At the r²SCAN+rVV10 level, the band of the bend of CH bonded to two C (mixed with the C-C stretch of CH bonded to two C; the 2nd highest in wavenumber of 7 such; one mode per cell) at the reacting site after the step Si-H* + CoCp2 → Si-C5H5* + CoH(C5H5) on H/Si(100)-(2×1) at 1 ML coverage (one H on each dimerized Si) (cell area 1.2 nm²) (remark: not checked against measurements; the product may have lower forms) shows a surface-normal component of the infrared intensity per cell of 0.0 km/mol.
According to r²SCAN+rVV10, the band of the Si-N stretch of NH2 bonded to Si (2 modes per cell) at the reacting site after the step N-H* + Si(nPr)Cl3 → N-Si(nPr)Cl2* + HCl on β-Si3N4(0001) with 6.0 NH2 and 6.0 NH per nm² (1.5 nm² cell) (remark: not checked against measurements; the product may have lower forms) has a surface-normal component of the infrared intensity per cell of 30 km/mol.
According to rev-vdW-DF2, the band of the O-H stretch of OH bonded to Si (one mode per cell) at the reacting site after the step Ru(chd)(CO)3 → Ru(chd)(CO)2* + CO (chd = 1,3-cyclohexadiene) on alpha-cristobalite SiO2 (101) surface carrying 4.9 × 10¹⁴ single silanols/cm² (cell area 1.6 nm²) (remark: not checked against measurements; the product may have lower forms) has a surface-normal component of the infrared intensity per cell of 12 km/mol.
According to r²SCAN+rVV10, the band of the bend of CH bonded to two C and Ru (mixed with the C-C stretch of CH bonded to two C and Ru; the highest in wavenumber of 4 such; one mode per cell) at the reacting site after the step O-H* + Ru(EtCp)(dmpd) → O-Ru(EtCp)* + Hdmpd (dmpd = 2,4-dimethylpentadienyl) on hydroxylated monoclinic HfO2(-111), with 2.3 terminal OH and 2.3 bridging OH per nm² (1.3 nm² cell) (remark: not checked against measurements; the product may have lower forms) has a surface-normal component of the infrared intensity per cell of 0.0 km/mol.
According to PBEsol, the band of the Ga-O stretch of OH bonded to Ga (the lower in wavenumber of 2 such; one mode per cell) at the reacting site before the step O-H* + O-AlCl2* → (O)2AlCl* + HCl (earlier: AlCl3 monomer binds at O-H and loses Cl as HCl) on InGaZnO4 (amorphous, surface OH: 6.9 nm⁻²) (cell area 1.2 nm²) (remark: not checked against measurements; one small patch, and a learned potential made the glass; other bonds also changed, which the equation doesn't show; rough, from few k-points) has a total in-plane IR intensity per cell (both components added) of 200 km/mol.
According to PBEsol, the band of the Ru-C stretch of CH bonded to two C and Ru (mixed with the skeletal bend at CH bonded to two C and Ru; the lower in wavenumber of 2 such; 2 modes per cell) at the reacting site after the step RuCp2 → Ru(C5H5)* + C5H5* on Ru(0001) (clean) (cell area 1.0 nm²) (remark: not checked against measurements; the product may have lower forms) has a surface-normal component of the infrared intensity per cell of 0.1 km/mol.
At the rev-vdW-DF2 level, the band of the rock of CH3 bonded to Si (mixed with the antisymmetric Si-C stretch of CH3 bonded to Si; the lower in wavenumber of 2 such; 2 modes per cell) at the reacting site after the step O-H* + SiMe3(NMe2) → O-SiMe3* + HNMe2 on OH/H-terminated AlN(10-10) (one OH on each surface Al, one H on each surface N) (cell area 0.9 nm²) (remark: not checked against measurements; the product may have lower forms) shows a surface-normal component of the infrared intensity per cell of 1.1 km/mol.
At the PBEsol level, the band of the symmetric C-H stretch of CH3 bonded to C (one mode per cell) at the reacting site after the step Ge-H* + Hf(NEtMe)4 → Ge-NEtMe* + HfH(NEtMe)3 on H/Ge(100)-(2×1) at 1 ML coverage (one H on each dimerized Ge) (cell area 1.3 nm²) (remark: not checked against measurements; the product may have lower forms) shows a surface-normal component of the infrared intensity per cell of 1.6 km/mol.
According to r²SCAN+rVV10, the band of the antisymmetric stretch of H bonded to Mo and Si (mixed with the symmetric stretch of H bonded to Mo and Si; 2 modes per cell) at the reacting site before the step Cl* + SiH3* → SiH3Cl (earlier: SiH3Cl dissociates at its bond to Cl) on Mo(110) (clean) (cell area 1.1 nm²) (remark: not checked against measurements) has a surface-normal component of the infrared intensity per cell of 2.0 km/mol.